When PdMgLiSb in F-43m, #216 is calculated with PBEsol, the density of states within about 0.2 eV of the Fermi energy is 0.136 states/eV per atom, the shear modulus (VRH average) is 26.89 GPa, the VRH Young's modulus is 72.62 GPa, the second-order elastic constant C11 is 90.24 GPa, the second-order elastic constant C12 is 76.00 GPa and the second-order elastic constant C44 is 59.73 GPa.
We ran PBEsol on Ga2CS in P63/mmc (on the lattice of Ti2CS) and found that its density of states within about 0.2 eV of the Fermi energy is 0.213 states/eV per atom.